| Compound | System | Theory | Remark | E_vac − E_CBM [eV] |
|---|---|---|---|---|
| W4S3O5 | sheet | DFT-r2SCAN | doubtful | 3.95 |
| SnSb2S2Te2 | sheet, +4% biaxial strain in its plane | HSE06@PBE | doubtful | 5.09 |
| InI | freestanding sheet, -1.6% biaxial strain in its plane | DFT-PBEsol | - | 2.72 |
| BiInSe3 | freestanding sheet | DFT-PBE | - | 5.81 |
| In2SeS | sheet | DFT-PBE | doubtful | 4.59 |
| WTeSe | freestanding sheet | DFT-r2SCAN | - | 3.62 |
| SnZrS2Se2 | freestanding sheet | HSE03 | - | 6.13 |
| Re2HfMoS4Se4 | sheet | DFT (LDA) | doubtful | 4.64 |
| ordered W0.5Mo0.5Te2 | freestanding sheet, -2.4% biaxial strain in its plane | HSE06@PBE | - | 3.23 |
| Sn2Cd2P2IBr | sheet | HSE06+D3(BJ) | doubtful | 4.11 |
| RuNiCl6 | freestanding sheet, -0.5% biaxial strain in its plane | DFT (LDA) | - | 5.81 |
| PtSe2 | freestanding sheet, +2.4% uniaxial strain in its plane, at right angles to a shortest lattice vector, other dimensions held | DFT-PBE | - | 4.45 |